Computed values

According to DFT (PBEsol), Ag₂CdTe₄V (No. 121) (uniaxial strain ∥ [001]: -1.5%) has an average DOS within approximately ±0.2 eV of the Fermi level of 0.372 states/eV per atom, a spin polarization ratio near the Fermi energy of 99.01 %, a largest single-site spin moment (m_max) of 1.202 Bohr magnetons, an E(ε) − E(0) of 0.303 meV/atom and a stress along the uniaxial loading direction (positive for tension) of -0.259 GPa.

According to PET-OMAD-S (machine-learned potential), Hf3TiRh2 (P4mm) (-1.5% biaxial strain in the (001) plane) has a softest optical mode frequency at q = 0 (negative if unstable) of 66.51 cm^-1.